Task: estimate the r2SCAN result for Co replacing Al at the coincidence heterointerface of RuAl(110) and the Ti-terminated (111) face of TiN (1 solute per 1.64 nm², 13:21 surface unit cell match, twist angle 11.3°, TiN strain 1.7% and -1.2%) (remark: not checked against measurements; an idealized interface, with no sites tried inside the TiN; the conductor would break within itself first).
Answer: surface segregation energy of a substitutional solute from bulk RuAl onto the RuAl fracture surface (< 0 when bound) -0.06 eV